Computed values

crystal & system & theory & remark & result \\
\hline
a-GaZnO (Ga:Zn = 1:1) & Zn atom (bonded to 4 O; 2.90 Å from the defect) at an O vacancy holding one H (charge -1; as H on metal; the missing O was bonded to 2 Ga and 2 Zn; nearest metals Ga at 1.5 Å, Ga at 1.6 Å, Zn at 1.9 Å, Zn at 2.4 Å and Zn at 2.9 Å) & DFT (r2SCAN) & not checked against measurements; a learned potential made the glass; metals trap two of the electrons, and in HSE06 such forms are almost never as stable as charge +1; without the cell's charged background, about 0.2 eV higher per unit of positive charge; with the core hole its sign may differ & initial-state Zn 1s binding-energy shift (relative to its element's mean in the defect-free film) -0.04 eV; initial-state Zn 1s binding-energy shift (relative to the same atom without the defect) -0.26 eV \\
H-covered NiAl(110) at a coverage of 1.1 H atoms/nm², starting from the clean surface & 0.92 nm² surface cell & r2SCAN+rVV10 & - & mean Bader charge before the modification (surface Al bonded to 1 H of the added atoms) 1.51 e; mean Bader charge after the modification (surface Al bonded to 1 H of the added atoms) 1.69 e; mean length of the intact back bonds to Ni before the modification (surface Al bonded to 1 H of the added atoms) 2.508 Å; mean length of the intact back bonds to Ni after the modification (surface Al bonded to 1 H of the added atoms) 2.488 Å \\